Simulation summary

formula; space group; case; functional; remark; result
isolated neutral Sr–Ta diatomic system; -; lowest-lying state found, measured from the free-atom dissociation limit; scalar-relativistic ωB97M-V; not checked against measurements; "pair interaction energy at an interatomic distance of 0.35 Å 9395.6 eV; pair interaction energy at an interatomic distance of 0.4 Å 6440.1 eV; pair interaction energy at an interatomic distance of 0.45 Å 4542.3 eV; pair interaction energy at an interatomic distance of 0.5 Å 3238.0 eV; pair interaction energy at an interatomic distance of 0.6 Å 1693.6 eV; pair interaction energy at an interatomic distance of 0.7 Å 959.1 eV"
amorphous fluorinated silicon oxide (SiOF) with 7 at.% fluorine (simulation cell Si36F8O68); -; one N2 molecule; transition-state theory on PBE0-D3(BJ) on r²SCAN+rVV10 geometries; "not checked against measurements; the glass is a bond-switching model; uncertain by an order of magnitude or more; a real film may be far more permeable"; "median log10 gas permeability over 5 cells (mol·m⁻¹·s⁻¹·Pa⁻¹, dilute limit, 25 °C) -26.2; median log10 gas permeability over 5 cells (mol·m⁻¹·s⁻¹·Pa⁻¹, dilute limit, 200 °C) -22.0; median log10 gas permeability over 5 cells (mol·m⁻¹·s⁻¹·Pa⁻¹, dilute limit, 400 °C) -19.7; median log10 gas permeability over 5 cells (mol·m⁻¹·s⁻¹·Pa⁻¹, dilute limit, 900 °C) -17.4"
elemental silicon (Si); -; defect pair of oxygen at an interstitial site and a substitutional nitrogen dopant, charge 0, spin 1/2, about C1 symmetry, nucleus: Si with 3 Si at 2.32 to 2.33 Å, with the most spin; HSE06; the isotropic part lacks core polarization; "²⁹Si Fermi contact term -244 MHz; anisotropic HF interaction constant b for ²⁹Si (defined by A∥ = a + 2b) -62.7 MHz"
amorphous MoO3 with 4.1 OH per nm² (a model of molybdenum's native oxide); -; "reaction [C4H9S]* + MoO2Cl2 → Cl* + [C4H9S]MoO2Cl at a full inhibitor layer of butanethiol (bound by BuSH + OH* → C4H9S* + H2O; 4.1 per nm²), 1.46 nm² cell, gas at 10 Pa"; transition-state theory on optB88-vdW//r²SCAN+rVV10; "not checked against measurements; no saddle was found; one patch of a glass that a learned potential made; the products lie above the transition state; with estimated vibrations"; "log10(r_net / s⁻¹) per site at 250 °C, competing reactions neglected -9.7; log10(r_net / s⁻¹) per site at 400 °C, competing reactions neglected -6.3; log10(r_net / s⁻¹) per site at 550 °C, competing reactions neglected -4.1"
extra H atom at an interstitial site near the amorphous HfO2/amorphous InGa3Zn2O8 interface; -; distance to interface 2 = 0.6 Å, in a-InGa3Zn2O8, CN(O) = 1 at q = +1, CN(Ga) = 1 and CN(Hf) = 1 at q = -1; TASK; "one site in one model; a metastable level in HSE06; the glass itself may hold the carrier; the same calculation in HSE06 missed its lab check"; thermodynamic charge-state transition energy (0/-1) measured from the valence band top of amorphous InGa3Zn2O8 0.06 eV
amorphous InGaZnO4 of low density (4.75 g/cm³); -; "Zn atom (bonded to 4 O and 1 H; to 4 O without the defect; 2.05 Å from the defect) at interstitial H (charge -1; as H on metal; nearest metals Ga at 1.6 Å, Zn at 2.1 Å, Ga at 3.2 Å, Zn at 3.4 Å and In at 3.7 Å)"; LAK on r²SCAN geometries; "such values missed their lab check; a learned potential made the glass; usually not the lowest form at this charge"; ⁶⁷Zn quadrupolar coupling constant C_Q 36.2 MHz
the gas-phase reaction BH2Br → BHBr + H; -; -; CCSD(T)//PBE0-D3(BJ); not checked against measurements; ΔH_rxn at 298 K 435.0 kJ mol⁻¹
amorphous SiO2 with 4.1 OH per nm²; -; band of the O-H stretch of weakly hydrogen-bonded OH bonded to Si (one mode per cell), 1.5 nm² cell; r²SCAN+rVV10; "not checked against measurements; one small patch, and a learned potential made the glass"; per-cell infrared absorption intensity for light polarized normal to the surface 6.9 km/mol
Al3Ir; P63/mmc; r2SCAN structure; r²SCAN; -; "ballistic-limit conductance per cross-sectional area, current crossing the (0001) plane 0.338 ×10¹⁵ S/m²; ballistic-limit conductance per cross-sectional area, current crossing the (10-10) plane 0.235 ×10¹⁵ S/m²; ballistic-limit conductance per cross-sectional area, current crossing the (11-20) plane 0.237 ×10¹⁵ S/m²; ballistic-limit conductance per cross-sectional area, current crossing the (10-11) plane 0.257 ×10¹⁵ S/m²"
the reaction NHNH* → 2 NH* on Ni(111); -; -; RPBE//rev-vdW-DF2; not checked against measurements; surface reaction energy ΔE, each adsorbate in its own cell -1.73 eV
sulfur impurity at the (10-12)[1-210] symmetric tilt boundary in hexagonal close-packed ruthenium; -; 1 solute atom per 0.69 nm²; RPBE; the same calculation in r2SCAN missed its lab check; segregation energy at the most stable site, relative to a substitutional site in bulk Ru (negative = favorable segregation) -1.32 eV
additional yttrium atom in the amorphous Si4O5N2 matrix; -; net charge 0, mean of per-cell minimum-energy sites; DD-PBE0 on r²SCAN geometries; "not checked against measurements; a learned potential made the glass; an electronic state is unsure"; E_sol vs. isolated Y atom -5.53 eV
diamond-cubic Ge; Fd-3m; As on Ge's site next to C on Ge's site, at the measured lattice, charge -1, atom: As with 3 Ge at 2.46 to 2.47 Å and 1 C at 3.04 Å, part of the defect; PBEsol ΔSCF on r²SCAN geometries; "such values missed their lab check; one k-point can split like atoms by about 0.3 eV; less sure, as charge may have moved towards the hole"; As 3d XPS chemical shift vs. As on the Ge site (q = +1) -1.12 eV
gas-phase reaction TiCp(OMe)3 + HF → TiF(OMe)3 + CpH; -; -; ωB97M-V//PBE0-D3(BJ); not checked against measurements; "heat of reaction at 298 K (ΔH, negative if exothermic) -50.5 kJ mol⁻¹; G(products) − G(reactants) at 298 K and 1 bar -64 kJ mol⁻¹; G(products) − G(reactants) at 500 K and 1 bar -72 kJ mol⁻¹; G(products) − G(reactants) at 700 K and 1 bar -78 kJ mol⁻¹"
wurtzite Al0.67Sc0.33N containing 16.7 at.% lanthanum relative to total cations; -; (0001)-oriented film at +3% biaxial strain, single Al24Sc16La8N48 special quasirandom structure; r²SCAN; the same calculation in r2SCAN+rVV10 missed its lab check; electromechanical coupling coefficient k_t² 18.9 %
1L-In2S3 (α-In2Se3 type); -; at +2% biaxial strain, uniform polarization reversal at fixed lattice, at the transition state; r²SCAN+rVV10; not checked against measurements; "shortest In–S bond length for 4-coordinate In 2.42 Å; longest In–S bond distance at the 4-coordinate In site 2.55 Å; shortest In–S bond length for 6-coordinate In 2.52 Å; longest In–S bond distance at the 6-coordinate In site 3.07 Å"
surface reaction MoO(OH)Cl2_ads → MoOCl2_ads + OH_ads on tetragonal MoSi2(112), Si termination; -; -; harmonic transition-state theory on r²SCAN+rVV10//rev-vdW-DF2; the same calculation in rev-vdW-DF2 missed its lab check on barriers; "log10 kf(200 °C) in s⁻¹ 11.8; log10 kf(300 °C) in s⁻¹ 12.0; log10 kf(400 °C) in s⁻¹ 12.1; log10 of the reverse rate constant in s⁻¹ at 300 °C, per site at unit coverages 5.1"
monoclinic hafnium(IV) oxide; -; defect pair of nitrogen at an interstitial site and nitrogen at an interstitial site, charge -2, on the O site with 3 Hf at 2.04 to 2.14 Å, atom: O with 4 Hf at 2.10 to 2.57 Å, 2 N at 2.31 to 2.65 Å and 3 O at 2.39 to 2.56 Å, part of the defect; PBEsol ΔSCF on r²SCAN geometries; such values missed their lab check; O 1s core-level binding energy shift relative to the average over O sites in the perfect crystal -1.33 eV
the hcp Re(0001) / bcc Mo(110) junction; -; listed from the bottom up, matched at 15:14 surface cells, strained by up to 0.7%, each crystal's close-packed rows turned from the last one's by 11°; PBEsol+SOC + Landauer transport; "the same calculation in r2SCAN missed its lab check; an idealized interface"; "specific resistance (resistance × area) 1.05 fΩ m²; mean probability of electron backscattering into the lower Re for incidence from that side 51.6 %; ⟨R⟩ for electrons impinging from the top Mo lead 56.4 %; Landauer conductance divided by cross-sectional area 0.5147 ×10¹⁵ S/m²"
the gas-phase reaction SeEt2 + HF → SeEtF + C2H6; -; -; r²SCAN-D4//PBE0-D3(BJ); not checked against measurements; heat of reaction at 298 K (ΔH, negative if exothermic) 52.7 kJ mol⁻¹
breaking of the Si-N bond by OH⁻(aq) in SiN_x modeled as the cluster Si(NH2)3-NHSiH3; -; 3 added explicit waters, c(etchant) = 1 mol/L, associative path instead of the lowest path located; LC-ωPBE-D3(BJ)/SMD//B3LYP-D4; "this method missed its lab check; ωB97M-V's Si-N barriers are far below those from measured etch rates"; Gibbs free energy of activation ΔG‡ at 25 °C for the greatest climb from the reactants or any previously reached minimum 69.7 kJ mol⁻¹
Al3Zr; I4/mmm; 0.2 at.% excess Al, D023 structure; PBEsol + dilute-defect thermodynamics; the same calculation in r2SCAN missed its lab check on diffusion in compounds; "total effective activation energy (vacancy formation plus migration) for diffusion perpendicular to the c axis by Al vacancies at 300 °C 3.03 eV; total effective activation energy (vacancy formation plus migration) for diffusion perpendicular to the c axis by Zr vacancies at 300 °C 3.62 eV; effective activation energy for diffusion in the basal plane via the Zr antisite-vacancy pair at 300 °C (formation + migration) 6.65 eV; Q_eff (E_f + Em) for diffusion via Al interstitials, ⊥ c, 300 °C 2.60 eV; Q_eff (E_f + Em) for diffusion via Zr interstitials, ⊥ c, 300 °C 6.84 eV"
wurtzite BeO; P63mc; interstitial As, in the lowest form on its migration path; PBEsol; "a rival form or path lies close; not checked against measurements"; "relaxation volume ΔV_rel of the -1 charge state, Fermi energy at the valence band edge 27.8 Å3; charge-state -1 relaxation volume, Fermi level pinned to the conduction band edge 20.1 Å3"
fragmentation of gaseous NiPr into CH3CHN and CH3⁻ upon electron capture; -; parent molecule: isopropylnitrene; PBE0-D3(BJ)//ωB97X-D3(BJ); not checked against measurements; reaction threshold energy from thermochemistry at 0 K 1.01 eV